## GaAl$_2$N$_3$ [C222]
r2SCAN results
mass density: 4.270 g/cm^3
mean nearest-neighbour (NN) spacing: 1.900 Å
a-axis length: 4.415 Å
b-axis lattice constant: 13.24 Å
c-axis length: 4.409 Å
average of the 4 shortest interatomic distances from the N site: 1.911 Å

## Ti2Rh [I4/mmm], -1% uniaxial strain along [001]
HSE06 results
computed band gap: 0.0 eV
experimental value: unstrained Ti2Rh (phase not stated): band gap = 0 eV (a metal, no gap)

## SrSF$_6$ [C2/m]
PBEsol results
cell volume per atom: 17 Å³ per atom

## ordered AlP$_{0.8}$As$_{0.2}$ [I-4]
RS-DDH results
computed direct gap E$_g$,dir: 2.633 eV

## Ge$_4$C [R3m], +2% biaxial strain in the (0001) plane
GFN1-xTB (tight binding) results
cell volume per atom: 20 Å³ per atom

## CdIn$_2$GeAs$_4$ [I-42m]
SG4 results
G$_H$: 25.98 GPa
E$_{VRH}$: 67.92 GPa
elastic tensor component C$_{11}$: 82.92 GPa
elastic tensor component C$_{12}$: 46.71 GPa
elastic tensor component C$_{13}$: 47.75 GPa
elastic tensor component C$_{33}$: 77.65 GPa

## SrIn$_2$PbCl$_6$ [R3]
WC results
remark: doubtful: it includes the strain energy of another functional's geometry
formation enthalpy: -1.4 eV/atom

## ordered PbGeS$_{0.5}$Te$_{1.5}$ [R3m]
LC-ωPBE results
computed band gap: 4.2 eV